Computed values

When chalcopyrite silver aluminum telluride (+1.6% (110) biaxial strain) is calculated with GGA-PBEsol, the energy relative to the unstrained cell is 3.794 meV/atom and the mean in-plane stress, positive in tension is 1.267 GPa.

We ran optB88-vdW on silica (#20) (sheared by +1.2% between the [100] and [010] axes) and found that its energy relative to the unstrained cell is -0.152 meV/atom and its shear stress is 0.255 GPa.

When lithium niobate-type zinc metagermanate (+2% axial strain in the [11-20] direction) is calculated with GGA-PBEsol, the energy relative to the unstrained cell is 3.549 meV/atom and the uniaxial stress, positive in tension is 5.938 GPa.

We ran Stillinger-Weber (force field) on Hg4 Se2 Te3 Zn1 (#160) (-1% (11-20) biaxial strain) and found that its energy relative to the unstrained cell is 1.381 meV/atom and its mean in-plane stress, positive in tension is -0.744 GPa.

We ran rVV10 on Hf1 S1 Se1 (#156) (-1.6% (0001) biaxial strain) and found that its energy relative to the unstrained cell is 5.834 meV/atom and its mean in-plane stress, positive in tension is -2.475 GPa.

We ran PET-OMAD-S (machine-learned potential) on Ga1 Se2 Y3 (#71) (+2% biaxial strain in (001), no Poisson relaxation) and found that its energy relative to the unstrained cell is 8.926 meV/atom and its mean in-plane stress, positive in tension is 2.928 GPa.

We ran PET-OMat-S (machine-learned potential) on Fe3Al (Fm-3m) (+3.6% biaxial strain in the (111) plane) and found that its energy relative to the unstrained cell is 29.45 meV/atom and its mean in-plane stress, positive in tension is 10.51 GPa.

We ran BEEF-vdW on rock-salt tin monoselenide (#225) (-1.2% axial strain in the [110] direction) and found that its energy relative to the unstrained cell is 0.726 meV/atom and its uniaxial stress, positive in tension is -0.667 GPa.

When zirconium monogermanide (#63) (-1.5% (001) biaxial strain) is calculated with PET-OMAD-S (machine-learned potential), the energy relative to the unstrained cell is 5.961 meV/atom and the mean in-plane stress, positive in tension is -3.445 GPa.

When B2 Cr3 V1 (#42) (+0.8% axial strain in the [001] direction) is calculated with PET-OMat-S (machine-learned potential), the energy relative to the unstrained cell is 0.760 meV/atom and the uniaxial stress, positive in tension is 3.083 GPa.

When Bi2 O7 Te2 (#12) (uniaxially strained by +2% along [100], zero transverse strain) is calculated with PET-MAD-S 1.6+D3(BJ) (machine-learned potential), the energy relative to the unstrained cell is 3.044 meV/atom and the uniaxial stress, positive in tension is 2.943 GPa.

When β-BaHfP2O8 (+1.5% biaxial strain in (0001), no Poisson relaxation) is calculated with r²SCAN, the energy relative to the unstrained cell is 5.314 meV/atom and the mean in-plane stress, positive in tension is 3.671 GPa.

We ran r²SCAN on SrCoO6Br (P312) (+0.5% uniaxial strain along [0001]) and found that its energy relative to the unstrained cell is 0.129 meV/atom and its uniaxial stress, positive in tension is 0.655 GPa.

When Hg1 S1 Se4 Zn4 (#160) (-1% (10-10) biaxial strain) is calculated with Stillinger-Weber (force field), the energy relative to the unstrained cell is 1.535 meV/atom and the mean in-plane stress, positive in tension is -1.060 GPa.

When WC-type molybdenum phosphide (sheared by +2.4% between the [11-20] and [0001] axes) is calculated with PET-OMAD-S (machine-learned potential), the energy relative to the unstrained cell is 4.023 meV/atom and the shear stress is 3.855 GPa.

When Hg2Zn3S2Te3 (Imm2) (+2% uniaxial strain along [100]) is calculated with GGA-PBEsol, the energy relative to the unstrained cell is 1.859 meV/atom and the uniaxial stress, positive in tension is 1.103 GPa.

We ran DFT-LDA on Ge1 Li2 Mg1 Te4 (#82) (-1% (001) biaxial strain) and found that its energy relative to the unstrained cell is 0.466 meV/atom and its mean in-plane stress, positive in tension is -0.253 GPa.

When Ga1 In1 O7 Zn4 (#194) (+2.4% biaxial strain in (0001), no Poisson relaxation) is calculated with GGA-PBEsol, the energy relative to the unstrained cell is 14.26 meV/atom and the mean in-plane stress, positive in tension is 7.639 GPa.

We ran PET-OMat-S (machine-learned potential) on gurimite (barium orthovanadate) (-1% (0001) biaxial strain) and found that its energy relative to the unstrained cell is 1.156 meV/atom and its mean in-plane stress, positive in tension is -1.123 GPa.

We ran SevenNet-l3i5 (machine-learned potential) on LiNbO3-type ZnSnO3 (R3c) (+2.25% uniaxial strain along [0001]) and found that its energy relative to the unstrained cell is 3.196 meV/atom and its uniaxial stress, positive in tension is 3.915 GPa.

When Mg3Zn4O7 (R3m) (+1% biaxial strain in the (0001) plane) is calculated with MACE-MPA-0 (machine-learned potential), the energy relative to the unstrained cell is 1.828 meV/atom and the mean in-plane stress, positive in tension is 2.345 GPa.

We ran rVV10 on alpha-Bi2SeO5 (+1.5% (001) biaxial strain) and found that its energy relative to the unstrained cell is 1.935 meV/atom and its mean in-plane stress, positive in tension is 1.208 GPa.

When LuTaS4 (C2/c) (+1.5% uniaxial strain along [001], other dimensions held) is calculated with GGA-PBEsol, the energy relative to the unstrained cell is 2.360 meV/atom and the uniaxial stress, positive in tension is 2.464 GPa.

We ran PET-OMAD-S (machine-learned potential) on C1 Ge8 Si1 (#44) (-1.2% (001) biaxial strain) and found that its energy relative to the unstrained cell is 2.491 meV/atom and its mean in-plane stress, positive in tension is -1.677 GPa.